Calculated properties

Ge2Si3C3 [Pm], Ga substituting for Ge (site 2 of 2), 1 in 8 by GFN1-xTB (tight binding) => electronic density of states near the Fermi level (within about 0.4 eV) 0.147 states/eV per atom
Y2Ni4GeAs3 [P-4m2], substitutional Co on the As site (Co(As)) (5-fold site), x_Co = 16.7% by HSE06 hybrid DFT => electronic density of states near the Fermi level (within about 0.4 eV) 0.315 states/eV per atom, spin polarization ratio near the Fermi energy -5.51 %, total spin moment per cell 3.134 Bohr magnetons, largest atomic spin magnetic moment 2.464 Bohr magnetons